Calculated properties

[evGW0] Cs₂SnP₂ (Ibam): calculated electronic band gap = 2.78 eV
[r2SCAN] Sc₅Mo₂C₇ (Immm): ΔH_f = -0.46 eV atom⁻¹
[r²SCAN+rVV10] Rb₂HfS₄ (Pbca): theoretical density = 4.15 g/cm^3, energy relative to competing phases = -18 meV per atom, cohesive energy (E_coh) = 4.47 eV atom⁻¹
[r2SCAN] V₅C₂ (001) surface (C2/m): work function = 4.39 eV